Calculated properties

| Formula | System | Theory | Remark | Log10 of the equilibrium fractional coverage by the intact molecule, ignoring reactions (250 °C) |
|---|---|---|---|---|
| amorphous HfO2 with 6.7 OH per nm² | tris(methylcyclopentadienyl)yttrium adsorbed on a full inhibitor layer of (dimethylamino)trimethylsilane (bound by SiMe3(NMe2) + H* → SiC3H9* + C2H7N; 2.5 per nm²), less one molecule per cell,, 1.19 nm² cell, gas at 10 Pa | transition-state theory on HSE06-D3(BJ)//r²SCAN+rVV10 | not checked against measurements; one patch of a glass that a learned potential made; with estimated vibrations | -3.2 |